Within r2SCAN+rVV10, tetragonal (P42/nmc) ZrO2 with Ti on 12.5% of the cation sites (clamped to the polar phase's (111) plane at 0% biaxial strain, in its own lowest orientation, one quasi-random Zr28Ti4O64 cell) (remark: the tetragonal cell is distorted, and is tetragonal only on average) is found to have a crystal volume per cation-sublattice site of 33.54 Å³ and an average in-plane stress (positive = tensile, negative = compressive) of 0.3 GPa.

heavily doped InAs (F-43m) with 3.12% substitution of In by Ge ([Ge] = 5.6×10²⁰ cm⁻³) (periodic dopant array, charge state q = 0, cell fixed to the undoped r2SCAN+rVV10 lattice, no SOC) was studied in r²SCAN (remark: not checked against measurements), where its electron Fermi energy (E_F − E_c) from the unperturbed host band structure at the same carrier concentration equals 1.313 eV and its rigid-band density of states at the Fermi level of the undoped host at the same electron concentration equals 3.1e+21 per eV per cm³.